Simulation summary

* the reaction CH3C(O)2CHC(CH2)O* + O* → CH3C(O)2CHC(CH)O* + OH* on Rh(100): harmonic transition-state theory on rev-vdW-DF2 (remark: this method missed its lab check on barriers) log10 of the forward rate constant in s⁻¹ (200 °C, per site at unit coverages) -0.3, log10 of the forward rate constant in s⁻¹ (300 °C, per site at unit coverages) 2.0, log10 of the forward rate constant in s⁻¹ (400 °C, per site at unit coverages) 3.6, log10 of the backward rate constant in s⁻¹ (300 °C, per site at unit coverages) 4.1
* reaction Cu(P(CH3)3)(Cp)* → Cu(P(CH3)3)* + (Cp)* on Al-terminated θ-CuAl2(001) precovered with 16.4 H per nm², simulation cell of 1.83 nm² in the surface plane: harmonic transition-state theory on optB88-vdW//rev-vdW-DF2 (remark: the same calculation in rev-vdW-DF2 missed its lab check on clean surfaces' barriers; the surface itself rearranges; the layer rearranges into a higher form than its reference, and a lower one may exist; the saddle has no imaginary mode on a rigid slab; may include a further rebuilding of the surface; may be too fast, as any rise to the separated fragments isn't counted) log10 of the forward rate constant in s⁻¹ (200 °C) 12.9, log10 of the forward rate constant in s⁻¹ (300 °C) 13.1, log10 of the forward rate constant in s⁻¹ (400 °C) 13.1
* HCOOH* → HCOO* + H* on Ru(0001) precovered with 9.8 O/nm², simulation cell of 1.02 nm² in the surface plane: harmonic transition-state theory on RPBE//rev-vdW-DF2 log10 of the forward rate constant in s⁻¹ (200 °C) 5.6, log10 of the forward rate constant in s⁻¹ (300 °C) 6.8, log10 of the forward rate constant in s⁻¹ (400 °C) 7.6, log10 of the backward rate constant in s⁻¹ (300 °C, per site at unit coverages) 5.7
* splitting of Co(CH$_2$CHCH$_2$)(CO)$_3$* into Co(CO)$_3$* and CH$_2$CHCH$_2$* on the silicon-terminated (111) face of CoSi$_2$ already carrying 8.1 adsorbed hydrogen atoms per square nanometer, simulation cell of 1.49 nm² in the surface plane: harmonic transition-state theory on rev-vdW-DF2 (remark: this method missed its lab check on clean surfaces' barriers; the layer has a lower arrangement that the search missed; a lower path may have been missed; may be too fast, as any rise to the separated fragments isn't counted) log10 of the forward rate constant in s⁻¹ (200 °C) 8.5, log10 of the forward rate constant in s⁻¹ (300 °C) 9.5, log10 of the forward rate constant in s⁻¹ (400 °C) 10.2